Task: estimate the r²SCAN+rVV10 result for a free-standing (011) slab of polar orthorhombic (Pca21) Hf₀.₅Zr₀.₅O₂ with 8 cation layers (polar axis c, Hf and Zr in alternate planes, at +3% biaxial strain, bare, faces named by its polarization as cut) (remark: not checked against measurements; the film left that phase as it relaxed, and what it became depends on the search).
Answer: excess stress per face along the cell's 5.41 Å edge (positive if tensile) -5.60 N/m, excess stress per face perpendicular to the cell's 5.41 Å edge (positive if tensile) 7.44 N/m and magnitude of the shear excess stress per face along the cell's 5.41 Å edge 0.08 N/m